First-principles data

According to r²SCAN+D4, the (001) face of low cristobalite (O2Si) (thickness t = 12.4 Å) has a conduction band minimum below the vacuum level of 4.22 eV. In experiments on O2Si (phase not stated), the electron affinity is 0.9 eV. According to PBEsol, the (100) face of Al2As5B3 (C2, no. 5) (thickness t = 4.1 Å) has a computed band gap of 0.32 eV. According to PBE, an atomically thin sheet of Sb2Se2Te has a valence band maximum below the vacuum level of 5.53 eV. At the PBEsol level, vanadium at the Nb position in C3Nb2Ta (P-3m1, no. 164) (on 1 of 8 sublattice sites) shows a density of states within about 0.4 eV of the Fermi energy of 0.364 states/eV per atom. At the PET-OMat-S (machine-learned potential) level, Al3CoNiRh2Ti (Amm2, no. 38) shows a θ_D^el of 369.8 K. According to PBEsol, a neutral N self-interstitial in ordered Hf1.5Ti1.5N2 (R32, no. 155) (40-atom host supercell, chemical potentials taken from the elemental phases) has a formation enthalpy of -3.16 eV. At the PBEsol level, ScInGa2O6 (P-3m1) shows a cell length a of 3.311 Å and a lattice parameter c of 11.88 Å. According to PET-OMat-S (machine-learned potential), AsLu2O8V (I-4m2, no. 119) has a S-wave velocity of the polycrystalline material of 2.990 km s⁻¹ and a θ_D^el of 424.3 K. According to PBEsol, a neutral Mn vacancy in MnFeP2 (Pmn21) (32-atom cell, from the pure elements) has a formation enthalpy of 1.88 eV. According to PBEsol, the (11-20) face of alpha-BeO (thickness t = 10.8 Å) has a conduction band minimum below the vacuum level of 1.26 eV. In the lab, BeO (P63mc) shows an electron affinity of 1.5 eV. According to PBEsol, the (100) face of O4SnTi (I-4m2, no. 119) (thickness t = 7.7 Å) has a surface energy γ of 0.74 J/m². At the LDA level, FeCo2Pt (C2/m) shows a smallest interatomic separation of 2.437 Å.